Y5Au2Sb [I4/mcm], neutral Y interstitial, 32-atom cell, from the pure elements | DFT (PBEsol) | defect formation energy 3.06 eV
Mo<sub>2</sub>VReTe<sub>8</sub> [No. 44], neutral Mo self-interstitial, 24 atoms per supercell, pure elements as reference | SevenNet-l3i5 (machine-learned potential) (remark: doubtful: it includes the strain energy of another functional's geometry) | defect formation energy 0.51 eV
ordered In<sub>0.8</sub>Al<sub>0.2</sub>P<sub>0.2</sub>As<sub>0.8</sub> [No. 8], neutral Ar interstitial, 30 atoms per supercell, pure elements as reference | DFT (PBEsol) | defect formation energy 3.11 eV
Zr<sub>4</sub>IrGa [No. 97], neutral missing Zr atom, 24 atoms per supercell, pure elements as reference | rev-vdW-DF2 (remark: doubtful: it includes the strain energy of another functional's geometry) | defect formation energy 3.12 eV
NaP2S6Y [P-1, no. 2], neutral Y vacancy defect, 40-atom cell, chemical potentials of the pure elements | DFT (PBEsol) | defect formation energy 8.32 eV
ZnN<sub>2</sub>H<sub>4</sub>Te [No. 4], neutral missing H atom (site 4 of 4), 32 atoms per supercell, pure elements as reference | r2SCAN+rVV10 | defect formation energy 1.72 eV
Na<sub>2</sub>Li<sub>2</sub>SrP<sub>2</sub> [No. 166], neutral missing P atom, 49 atoms per supercell, pure elements as reference | r2SCAN+rVV10 | defect formation energy 4.17 eV
UPdSn [P63/mmc], neutral Sn vacancy, 36-atom cell, from the pure elements | MACE-MPA-0 (machine-learned potential) | defect formation energy 2.25 eV